Simulation summary

[GGA-PBEsol] PdCoOS (#160), +2.4% uniaxial strain along [0001], other dimensions held: mean nearest-neighbour distance = 2.043 angstrom, d_min(O–first shell) = 2.015 angstrom, longest O–neighbour distance in the first coordination sphere = 2.020 angstrom
[Stillinger-Weber (force field)] Zn6SeS2Te3 (#157): lowest zone-center optical phonon frequency (negative if imaginary) = 80.96 1/cm
[GFN1-xTB (tight binding)] rock-salt VC (#225), +0.8% biaxial strain in the (001) plane: energy relative to the unstrained structure = 1.987 meV per atom, mean in-plane stress σ∥ (positive = tensile) = 3.534 GPa
[MACE-MPA-0 (machine-learned potential)] HfTiSi2 (#11), -2.4% uniaxial strain along [001]: energy relative to the unstrained structure = 4.510 meV per atom, σ (uniaxial, tension positive) = -3.714 GPa